DFT results

Q: What does PBEsol give for K2SSe3SrZn2 (P1) (P1 order with 44% unlike pairs) (remark: doubtful: it relaxed to a cell whose proportions differ from the given one's by over 8%)?
A: The m_e* is 0.23 m0.

Task: estimate the PBEsol result for Ba2TlPCl2 (P-6m2) (+4.5% biaxial strain in the (0001) plane, other dimensions held).
Answer: m_e* 0.34 m0

Q: What does r²SCAN give for As2CdNa4 (R-3m) (+1.2% biaxial strain in the (0001) plane)?
A: The m_e* is 0.18 m0.

Task: estimate the PBEsol result for CuKMgO2 (P2/c).
Answer: m_e* 0.92 m0

Task: estimate the HSE06 result for CdSe2Te4Zn5 (P3m1).
Answer: m_e* 0.13 m0

Task: estimate the r2SCAN+D3(BJ) result for AlAsSSi (P3m1) (-0.5% biaxial strain in the (0001) plane).
Answer: m_e* 0.52 m0

Q: What does PBEsol give for Bi4Br3Ca4IO8 (Cm) (-1.5% biaxial strain in the (010) plane, other dimensions held)?
A: The m_e* is 0.62 m0.

Q: What does PBEsol give for ordered BaSe0.8Te0.2 (I4/m) (remark: doubtful)?
A: The m_e* is 0.35 m0.

Task: estimate the TASK result for ordered RuSi0.75Ge0.25 (R3) (remark: doubtful: the gap is so narrow that the bands may be inverted).
Answer: m_e* 1.02 m0

Task: estimate the rSCAN result for ordered Si0.125Ge0.875 (P-4m2) (at 6 GPa).
Answer: m_e* 0.25 m0

Task: estimate the r2SCAN+D3(BJ)-ATM result for C7H5NO5 (P-1) (+0.75% biaxial strain in the (001) plane).
Answer: m_e* 3.57 m0

Task: estimate the r²SCAN result for Rb2CaSe2O8 (R-3m) (-1.5% biaxial strain in the (0001) plane).
Answer: m_e* 0.52 m0